## V4AuC3 (P63/mmc)
DFT-r2SCAN results
D_calc: 8.52 g/cm3
E_coh per atom: 6.13 eV per atom
DOS at EF: 0.561 per eV per atom

## FeTiN2 (P4/mmm)
DFT-r2SCAN results
largest site-resolved magnetic moment: 3.39 μB
μ_0M_s: 0.00 T
abs(P(EF)): 0.00 %
magnetic energy difference ΔE = E_other − EFM (lowest-energy other order): -80 meV per magnetic atom

## Pd7PtIn2Al2 (Pmm2), (010)-oriented surface
r²SCAN+rVV10 results
specific surface energy: 1.79 J/m²

## Be2GeSiN4 (I-4), neutral Si vacancy, Si-rich
DFT-r2SCAN results
formation energy: 9.99 eV

## GeAs2O7 (P-1)
r²SCAN+rVV10 results
electron density-of-states effective mass: 0.45 m₀
m*_DOS,h: 6.89 m₀
smallest vertical gap to the next band up among states near the conduction band edge: 1.97 eV
lightest principal electron mass: 0.43 m₀
electron effective mass in the heaviest direction: 0.49 m₀
absolute CBM offset between spin channels: 0.00 eV

## TiNb3Re2B4 (Pmm2)
DFT-r2SCAN results
net magnetic moment μ: 0.00 μ_B/atom

## Co2NiSi (Cmcm)
DFT-r2SCAN results
D_calc: 7.99 g/cm3
formation energy with respect to competing phases: 68 meV atom⁻¹
E_coh per atom: 4.94 eV per atom
DOS at EF: 0.68 per eV per atom

## Y5Os4Ge10 (P4/mbm), (001)-oriented surface
DFT-r2SCAN results
specific surface energy: 1.50 J/m²

## Cs(H2S)(SeH) (Cm)
a learned potential, harmonic, on a structure that the potential relaxed and DFT didn't results
wavenumber of the lowest-lying q = 0 optical phonon computed with an ML potential (negative for an unstable mode): 61 cm^-1
highest zone-centre mode wavenumber from an ML force field neglecting LO/TO splitting: 2452 cm^-1
phonon ω_min over cell-doubling q (ML potential, < 0 if imaginary): 10 cm^-1
frequency of the most unstable phonon mode with a machine-learned interatomic potential (negative, or 0 if all modes are stable): 0 cm^-1
highest phonon wavenumber calculated with a machine-learning force field: 2471 cm^-1
mean phonon frequency ⟨ω⟩ (MLIP): 611 cm^-1

## Ba13W10O39 (R-3m)
DFT-r2SCAN results
bulk modulus K: 118 GPa

## Co3OsIr2 (P-62m)
DFT-r2SCAN results
formation energy per atom: 0.07 eV per atom

## MoONH (P3m1)
r²SCAN+rVV10 results
cell volume per atom: 9.4 Å3/atom

## MgHf4Nb6Sn4C8 (P2/m), compare: mixture
DFT (LDA) results
DFT-LDA atomic volume: 14.82 Å3/atom
LDA-calculated formation enthalpy ΔHf at 0 K: -0.667 eV per atom

## Cr2MnC2 (Cmcm)
DFT-PBEsol results
D_calc: 7.11 g/cm3
formation energy with respect to competing phases: 42 meV atom⁻¹
DOS at EF: 0.86 per eV per atom

## Ba3GaSe5 (C2/m)
r²SCAN+rVV10 results
D_calc: 5.23 g/cm3
formation energy with respect to competing phases: 63 meV atom⁻¹
E_coh per atom: 4.36 eV per atom

## Sr7PtSn8O24 (P4mm)
DFT-r2SCAN results
D_calc: 6.63 g/cm3
formation energy with respect to competing phases: 57 meV atom⁻¹
E_coh per atom: 5.10 eV per atom

## SrBeF4 (P21/c), (010) surface
DFT-r2SCAN results
IP: 8.98 eV

## TiSbTe (Immm)
DFT-r2SCAN results
cell volume per atom: 23.3 Å3/atom

## Ta2Re2C2N (P63/mmc)
DFT-r2SCAN results
cell volume per atom: 11.3 Å3/atom

## Pt4CuAl (P2/m)
DFT-r2SCAN results
cell volume per atom: 14.4 Å3/atom

## SnIrBr5 (P2_1), (10-1)-oriented surface
DFT-r2SCAN results
specific surface energy: 0.03 J/m²

## BaTi4O3N3 (I4/mmm)
DFT-r2SCAN results
cell volume per atom: 11.7 Å3/atom

## In(IO3)3 (R-3)
r²SCAN+rVV10 results
self-trapping energy EST of a hole: 0.72 eV
energy of the self-trapped hole level above the valence band maximum: 2.32 eV

## Cs2Ru8Ir4Al7Ge3Si2 (I4/mmm)
r²SCAN+rVV10 results
cell volume per atom: 17.7 Å3/atom

## ordered Mg0.9375Zn0.0625S (Im-3m)
DFT-r2SCAN results
shear elastic modulus: 57 GPa
Young's modulus E: 138 GPa

## Na2Tl5Ag3Mg2Hg2S14 (C222), (100)-oriented surface
DFT-r2SCAN results
IP: 5.03 eV

## Sr3CuNb2O9 (C2/m)
r²SCAN+U+rVV10 results
bulk modulus K: 154 GPa

## TaPt5Zn (P4/mmm)
DFT-r2SCAN results
net magnetic moment μ: 0.00 μ_B/atom

## ordered Cd0.8Zn0.2Se (R3m)
r²SCAN+rVV10 results
D_calc: 5.56 g/cm3
formation energy with respect to competing phases: 17 meV atom⁻¹
E_coh per atom: 2.77 eV per atom

## cubic spinel Zn2GeO4 (Fd-3m), (100) surface
DFT-r2SCAN results
IP: 7.62 eV

## Ta7Ni18Pd3 (Pmmn), (001) surface, no spin
DFT-r2SCAN results
workfunction: 4.69 eV

## RbCuZrS3 (P2_1/m)
DFT-r2SCAN results
net magnetic moment μ: 0.00 μ_B/atom